Computed values

trigonal Rh3Si2 (P-3m1), (0001)-plane biaxial strain: +2%, cell clamped out of plane
functional: r2SCAN
frequency of the lowest Γ-point optical mode (negative values denote imaginary frequencies): 161.0 1/cm

trigonal CdHgBe2Se4 (P3m1)
functional: PET-OMat-S (machine-learned potential)
frequency of the lowest Γ-point optical mode (negative values denote imaginary frequencies): 28.01 1/cm

trigonal GeSi2 (P-3m1), +2% equibiaxial strain in (0001)
functional: PBE
frequency of the lowest Γ-point optical mode (negative values denote imaginary frequencies): 72.79 1/cm

cubic nickel disilicide (Fm-3m)
functional: PET-OMAD-S (machine-learned potential)
frequency of the lowest Γ-point optical mode (negative values denote imaginary frequencies): 312.6 1/cm

Mg3ZnO4 (C2/m)
functional: PBEsol
frequency of the lowest Γ-point optical mode (negative values denote imaginary frequencies): 152.5 1/cm
orientationally averaged electronic relative permittivity εr,∞: 3.595
isotropically averaged refractive index n(λ → ∞): 1.896

CuPt-ordered InGaSb2, -2.25% equibiaxial strain in (0001)
functional: PET-OMat-S (machine-learned potential)
frequency of the lowest Γ-point optical mode (negative values denote imaginary frequencies): 32.73 1/cm

trigonal CdHgS2 (P3m1), +0.8% equibiaxial strain in (10-10)
functional: Stillinger-Weber (force field)
frequency of the lowest Γ-point optical mode (negative values denote imaginary frequencies): 73.87 1/cm

GeMoCSn (Pmm2)
functional: PBE
frequency of the lowest Γ-point optical mode (negative values denote imaginary frequencies): 20.48 1/cm

marcasite-type ruthenium diantimonide (Pnnm), (001)-plane biaxial strain: +2%, cell clamped out of plane
functional: r2SCAN
frequency of the lowest Γ-point optical mode (negative values denote imaginary frequencies): 90.10 1/cm

B2 NiMn, -1% equibiaxial strain in (001)
functional: MEAM (force field)
frequency of the lowest Γ-point optical mode (negative values denote imaginary frequencies): 279.6 1/cm

orthorhombic TaNbN2 (Imm2)
functional: MACE-MPA-0+D3(BJ) (machine-learned potential)
frequency of the lowest Γ-point optical mode (negative values denote imaginary frequencies): 136.7 1/cm

tetragonal ZrTiN2 (P4/mmm)
functional: PBEsol
frequency of the lowest Γ-point optical mode (negative values denote imaginary frequencies): 226.7 1/cm

tetragonal BaTiO3 (P4mm)
functional: PET-OMAD-S (machine-learned potential)
frequency of the lowest Γ-point optical mode (negative values denote imaginary frequencies): -115.0 1/cm

hafnon (hafnium silicate), strained +1.12% in shear between [100] and [001]
functional: r2SCAN
frequency of the lowest Γ-point optical mode (negative values denote imaginary frequencies): 144.6 1/cm

alpha-bismuth triborate (C2), +0.75% equibiaxial strain in (100)
functional: PET-MAD-S 1.6 (machine-learned potential)
remark: doubtful: it relaxed to a cell whose proportions differ from the given one's by over 8%
frequency of the lowest Γ-point optical mode (negative values denote imaginary frequencies): 132.7 1/cm

hexagonal silica (P6322), 6 GPa
functional: non-SCC DFTB (tight binding)
frequency of the lowest Γ-point optical mode (negative values denote imaginary frequencies): -53.12 1/cm